Ba1 Rb1 Sb1 (space group F-43m) by PET-OMAD-S (machine-learned potential) => minimum optical phonon frequency ω$_{min}$ at the Γ point (imaginary modes negative) 78.41 cm-1
Pt1 Sr2 Zn1 (space group R3m) by MS-B86bl => mean atomic volume 33.8 Å³ per atom
Ag1 Lu2 Mg1 (space group Fm-3m) by DFT (PBEsol) => calculated E$_{g}$ 0.00 eV
Br3 Ca1 K1 (space group R-3) by HSE06 hybrid DFT => mean atomic volume 37.0 Å³ per atom